DFT results

Compound, Symmetry, Case, Theory, Calculated bandgap energy [eV]
trigonal ordered In₀.₂₅Ga₀.₇₅Te₀.₂₅Se₀.₇₅, "P3m1, no. 156", "biaxial ε_∥ = -1.5%, (0001) plane", PBE+D3, 0.67